Calculated properties

ScMnFe (No. 63); r2SCAN; bulk modulus B 72 GPa
MoH2F8 (C2); r2SCAN+rVV10; cell volume per atom 12 Å3/atom
GaNb3N6 (No. 146); r2SCAN; computed lowest direct bandgap 1.83 eV
Cr2P (No. 62), (111) facet; PBEsol; γ_surf 2.2 J m-2